First-principles data

Compound  Symmetry  Theory  Result
MnBPO  Pmc2<sub>1</sub>  r2SCAN  electrons per atom (filled shells, O 2p) 4.7; band centre from the Fermi level (filled shells, O 2p) -6.83 eV
Ga<sub>3</sub>IrSc  Pm-3m  r2SCAN  electrons per atom (filled shells, Ga 4p) 2.2; band centre from the Fermi level (filled shells, Ga 4p) -4.14 eV